First-principles data

compound	case	functional	remark	final length of the Zn-O bond formed in the reaction [Å]
α-cristobalite SiO2(101) with 4.9 single silanols per nm²	reaction Ga-O-H* + ZnEt2 → Ga-O-ZnEt* + C2H6 (next cycle's ligand exchange; following O-H* + GaMe3 → O-GaMe2* + CH4 and then O-GaMe2* + H2O → O-GaMe(OH)* + CH4 and then O-GaMe(OH)* + H2O → O-Ga(OH)2* + CH4; the grafted Ga is bonded to one O and one OH of the surface), 1.63 nm² cell	r²SCAN+rVV10	the starting surface has a lower form	1.79